Simulation summary

* Ga5AlN6 (Pmm2, orthorhombic): GFN1-xTB (tight binding) V/N 12.8 Å^3/atom
* AgYSn2 (P4/mmm, tetragonal): PET-MAD-S 1.6 (machine-learned potential) wavenumber of the lowest-lying optical phonon at the Brillouin zone centre (negative if imaginary) 49.26 cm-1
* BaPd2Al3 (P6/mmm, hexagonal), using the BaCu2Al3 cell parameters: r²SCAN ρph(300 K) in the ab plane 45.34 micro-ohm cm, phonon contribution to the c-axis resistivity at room temperature 22.20 micro-ohm cm, λ 0.979, electronic mean free path ℓ at room temperature 3.882 nm
* LaAgTe (P4/nmm, tetragonal): HISS V/N 30.0 Å^3/atom
* In3Al2N4As (R3m, rhombohedral), (10-10)-plane biaxial strain: -3%: GGA-PBEsol V/N 15.1 Å^3/atom
* CuZnGaSe3 (Cm, monoclinic): HSE calculated smallest valence-to-conduction band gap at the same k-point 1.171 eV
* Ba2ZnWO6 (Fm-3m, cubic), (110)-plane biaxial strain: +1.2%: r²SCAN+SOC elastic strain energy 3.133 meV/atom, avg. in-plane stress (+ = tension) 3.061 GPa
* NiRhF6 (R-3, rhombohedral), (0001)-plane biaxial strain: +1.2%: r²SCAN unit cell dimension a 4.974 Å, c lattice constant 13.35 Å, ρ_calc 4.797 g/cm^3, mean nearest-neighbour (NN) spacing 1.933 Å, d_min(F–first shell) 1.928 Å, longest F–neighbour distance in the first coordination sphere 1.966 Å